{"formula": "O vacancy with added N near the amorphous Hf0.5Zr0.5O2/amorphous SiO2 interface", "case": "a-Hf0.5Zr0.5O2 side of interface 1, d = 1.2 Å", "xc": "r²SCAN", "remark": "one site in one model; a metastable level in HSE06; the defect moves or rebonds away from this site; includes a wider rearrangement of the stack; its depth differs with its charge; the same calculation in HSE06 missed its lab check", "transition level above valence band of amorphous Hf0.5Zr0.5O2 (+3/+2) [eV]": 2.22, "transition level above valence band of amorphous Hf0.5Zr0.5O2 (+2/+1) [eV]": 1.58}